Calculated properties

According to HSEsol, braggite PdPt3S4 has a calculated band gap of 1.30 eV.